DFT results

[r2SCAN + T-matrix and Boltzmann transport] ZnInGaO4 (space group R3m), Sn on In's site, ordered model, charge +1, no free-carrier scattering, 1e20 defects/cm³, 300 K, relaxation-time approximation (remark: this method missed its lab check on dopants that give free carriers; the defect's scattering is probably a little low; the real, disordered material conducts heat much less well): MFP below which phonons contribute 50% of the lattice thermal conductivity = 160 nm